Computed values

In₃Ga₂AlN₆ (space group P3m1), -3% uniaxial strain parallel to [11-20] by GFN1-xTB (tight binding) => energy relative to the unstrained cell 4.330 meV/atom, uniaxial stress, positive in tension -3.124 GPa
CuPt-type Ga₂AsSb, -2% uniaxial strain parallel to [1-100] by GGA-PBE => density of states within about 0.2 eV of the Fermi level 0.030 states/eV per atom, energy relative to the unstrained cell 2.892 meV/atom, uniaxial stress, positive in tension -1.664 GPa
VN (space group P-6m2), using the NbN cell parameters by PW91 (remark: doubtful) => density of states within about 0.2 eV of the Fermi level 0.203 states/eV per atom
Ag2BiPO6 (space group R3), -1.2% uniaxial strain along [0001] by DFT-LDA => energy relative to the unstrained cell 0.226 meV/atom, uniaxial stress, positive in tension -0.208 GPa
sigma-Ta₂Al by r²SCAN => density of states within about 0.4 eV of the Fermi level 0.569 states/eV per atom
HgPb₂Sn (space group Cm) by GGA-PBEsol => volume 27.5 Å³/atom
PtAl (space group P-6m2) by r²SCAN => volume 15.0 Å³/atom
SnWS₅ (space group C2), under +4.5% shear between [010] and [100] by WC (remark: doubtful: the cells may differ in a second way, such as a distortion that only some of them made, so their differences needn't come from the stated change) => mean electron effective mass 0.65 m_e
Hf₂S₃Se (space group P3m1) by r2SCAN+rVV10 => calculated smallest direct gap 1.670 eV
mohite (Cu₂SnS₃), -1.6% (100) biaxial strain by GGA-PBEsol => energy relative to the unstrained cell 4.757 meV/atom, mean in-plane stress, positive in tension -2.335 GPa
SnSe, nanosheet by rSCAN => ionization energy 4.82 eV
TiSi₂C₃ (space group P6₃mc) by GGA-PBEsol => mean electron effective mass 0.91 m_e
HfNi2Si2 (space group I4/mmm), -1% biaxial strain in the (001) plane by r²SCAN => density of states within about 0.2 eV of the Fermi level 0.518 states/eV per atom, energy relative to the unstrained cell 2.033 meV/atom, mean in-plane stress, positive in tension -2.465 GPa
SnGe₆Si₃ (space group Cm), +2.4% uniaxial strain parallel to [100] by GGA-PBEsol => energy relative to the unstrained cell 5.469 meV/atom, uniaxial stress, positive in tension 3.147 GPa
AgIn (space group C2/m), +3% biaxial strain in the (001) plane, other dimensions held by DFT-LDA => lowest optical phonon at the zone centre (negative if imaginary) 63.29 cm⁻¹
YHfCo₁₁ (space group Imm2) by PET-OMat-S (machine-learned potential) => volume 12.7 Å³/atom